- RbK2P(110) slab (Fm-3m, cubic), 8.4-Å-thick slab: PBEsol IP 2.55 eV
- Fe2Co3PtNi2 (Cmmm, orthorhombic): HSE06 (remark: doubtful: the cell isn't fully relaxed) total magnetic moment per atom 1.78 μ_B/atom
- ordered W0.5Mo0.5(010) slab (Amm2, orthorhombic), 8.9-Å-thick slab: PBEsol surface energy per unit area 3.36 J m-2
- SrAg2S2 (I41/amd, tetragonal), point defect Vac_Sr[0], 30-atom supercell: HSE06 computed widest band gap in the vicinity of the Fermi level 2.560 eV, computed energy gap between occupied and unoccupied states 0.127 eV
- Ti3Cu4Si2(10-10) slab (P-62m, hexagonal), 5.2-Å-thick slab: HSE06 computed bandgap energy 0.00 eV
- Hf3Si(111) slab (Pm-3m, cubic), 7.3-Å-thick slab: HSE06 workfunction 4.03 eV
- beta-Ti3Au (Pm-3n), Hf substituting for Ti, 1 in 24: r²SCAN+rVV10 substitutional energy 0.24 eV
- TiTa2Nb2(110) slab (C2/m, monoclinic), 8.7-Å-thick slab: PBEsol workfunction 4.08 eV